Simulation summary

When rutile TiO2 with 2 La for Ti and 1 O vacancy in 8 formula units (lowest arrangement found, (101) film clamped to the lattice of MoO2, space group P1, the ideal rutile cell's axes) is calculated with r²SCAN+rVV10 (remark: this method missed its lab check; the rutile cell is probably only metastable; the rutile cell is partly reconstructed; for one orientation of the dopants; the film keeps a shear from its dopants' order; r2SCAN+rVV10 missed a lab check of how strain shifts anatase's soft mode; undoped rutile TiO2 comes out much too soft), the soft-mode frequency along the b axis is 105 cm⁻¹. We ran r²SCAN+rVV10 on a rutile TiO2 supercell (16 formula units) containing 2 interstitial H plus 1 Sr substituting for Ti (space group P1, lowest-energy configuration sampled, fully relaxed at zero pressure, a ≤ b in the parent rutile frame) (remark: this method missed its lab check; the rutile cell can't hold a distortion that may lower it; undoped rutile TiO2 comes out much too soft) and found that its soft-mode frequency along the b axis is 176 cm⁻¹ and its fraction of the b-axis ionic permittivity due to the soft mode is 0.11.